formula, symmetry, system, method, result
Ga2AsTe, R-3m, -, r²SCAN, lowest optical phonon frequency at Γ (imaginary shown as negative) 49.30 cm-1
Ni₂Nb₃Ta, "Amm2, no. 38", "(100)-plane biaxial strain: -2.4%, cell clamped out of plane", r²SCAN, lowest optical phonon frequency at Γ (imaginary shown as negative) 125.0 cm-1
HgAgNaSiTe₄, "I-4, no. 82", -, r²SCAN, lowest optical phonon frequency at Γ (imaginary shown as negative) 11.83 cm-1
zinc diphosphide, "P6₃/mmc, no. 194", -, DFT-LDA, lowest optical phonon frequency at Γ (imaginary shown as negative) 65.10 cm-1
MoNb₃S₈, "R3m, no. 160", "biaxial ε_∥ = +3%, (0001) plane", r2SCAN+D3(BJ), lowest optical phonon frequency at Γ (imaginary shown as negative) 64.67 cm-1
Hf4GaP, I422, -, SevenNet-0 (machine-learned potential), lowest optical phonon frequency at Γ (imaginary shown as negative) 68.30 cm-1
AlGa₃Mg₂O₈, "R3m, no. 160", "biaxial ε_∥ = -0.75%, (0001) plane", r²SCAN, "lowest optical phonon frequency at Γ (imaginary shown as negative) 126.8 cm-1; lattice thermal conductivity at 300 K, averaged over x, y and z 19.15 W/(m K); κ_lat ⊥ c at 300 K 19.23 W/(m K); c-axis phonon thermal conductivity κ_ph at T = 300 K 18.98 W/(m K); average lattice thermal conductivity of the isotopically pure crystal at 300 K 19.32 W/(m K)"
Zn₂IrAl, "I-4m2, no. 119", -, GGA-PBEsol, lowest optical phonon frequency at Γ (imaginary shown as negative) 111.8 cm-1; phonon-limited basal-plane resistivity at 300 K 24.21 micro-ohm cm; phonon-limited electrical resistivity ρ_c at 300 K 42.28 micro-ohm cm; λ_ep 0.500; electron mean free path at 300 K 5.415 nm